Calculations on Cl6CsRbSn (space group R-3m, #166) (2 + 2 superlattice) with GGA-PBEsol yield a volume of 30 Å³/atom. Calculations on NbO8Sc2Ta (space group P-1, #2) (2 + 2 superlattice) with LDA yield a volume of 11 Å³/atom. With SevenNet-0 (machine-learned potential), we obtain for AlAu2O4Pb (space group P-6m2, #187) (2 + 2 superlattice) a volume of 14 Å³/atom. With PET-MAD-S 1.6 (machine-learned potential), we obtain for N6NbTi2WZr2 (space group P3m1, #156) (2 + 2 superlattice) a volume of 11 Å³/atom.